crystal, method, shortest bond from adsorbate C to surface W [Å], C-C bond length within the adsorbate [Å], C-H bond length within the adsorbate [Å]
CH3C adsorbed on W(110), rev-vdW-DF2, 2.09, 1.52, 1.10